Calculated properties

Calculations on tetragonal yttrium ruthenium antimonide (Y5Ru2Sb) [I4/mcm] with r2SCAN yield a density of states at the Fermi energy including spin-orbit interaction of 0.82 per eV per atom.